| crystal | space group | functional | remark | result |
|---|---|---|---|---|
| Ge₃Si₂C | P3m1, no. 156 | SevenNet-0 (machine-learned potential) | doubtful: it relaxed to a cell whose proportions differ from the given one's by over 8% | compression modulus 89 GPa |
| Y3Sb2Bi | P-3m1 | PET-OMat-S (machine-learned potential) | without LO-TO splitting | highest Γ-point phonon frequency 167 cm⁻¹ |